DFT results

CrLa2ScSe6 in P21/c by r2SCAN → modulus of rigidity 33.8 GPa, elastic modulus 87.1 GPa, Poisson ratio 0.29, mass density 5.70 g/cc, B 67.3 GPa, elastic anisotropy index Aᵁ 0.40
AgAlCaZn in F-43m by HSE06 → theoretical VBM–CBM gap 0.00 eV